DFT results

According to HSE06+D3(BJ), monoclinic Bi₃SbS₂Se₄ (space group Cm, no. 8) has a calculated band gap of 0.76 eV.